Simulation summary

tetragonal BaSrAgSbO6 (space group #82)
functional: PBEsol
bulk modulus K: 116 GPa

monoclinic AcHO2 (space group #4)
functional: HSE06
theoretical widest band gap in the vicinity of the Fermi level: 4.995 eV
theoretical energy gap between occupied and unoccupied states: 4.995 eV

orthorhombic CsBeF3 (100) (space group #19), film thickness 9.6 Å
functional: r²SCAN-L
remark: doubtful: it includes the strain energy of another functional's geometry
E_surf: 0.29 J/m2

orthorhombic In2BiTe (001) (space group #63), film thickness 9.2 Å
functional: WC
DOS near EF (about ±0.2 eV): 0.360 states/eV per atom

Cd3Zn5S5Se3 (space group P1), neutral Se vacancy (next to 4 Zn), 32-atom cell, from the pure elements
functional: PBEsol
defect formation energy: 3.72 eV

orthorhombic Y2IrNi (010) (space group #38), film thickness 3.9 Å
functional: PBEsol
E_surf: 1.39 J/m2

RhNbO4 (space group P2/c), (010) surface, 17.1 Å film
functional: r2SCAN
conduction band minimum below the vacuum level: 5.81 eV

cubic PdAgTl2Cl6 (space group #225), Tl_Ag^0 defect, supercell size: 40 atoms
functional: r2SCAN
DOS near EF (about ±0.4 eV): 0.232 states/eV per atom

orthorhombic Ag2NiGaF8 (space group #65), Cd_Ag defect, 1-in-4 replacement
functional: HSE06
DOS near EF (about ±0.4 eV): 0.021 states/eV per atom
spin polarization near the Fermi level: 29.31 %
total magnetization of the cell: 3 μB
maximum spin magnetic moment on a single atom: 1.795 μB

tetragonal LiAgMoO4 (100) (space group #82), film thickness 7.6 Å
functional: r²SCAN+rVV10
theoretical minimum direct band gap: 3.286 eV

trigonal Hf4TiS10 (space group #164), V_S^0 defect (site 1 of 5), 45-atom cell, chemical potentials of the pure elements
functional: r²SCAN+D3(BJ)
defect formation energy: 4.48 eV

orthorhombic IrNiGe2 (space group #26)
functional: r2SCAN
DOS near EF (about ±0.2 eV): 0.288 states/eV per atom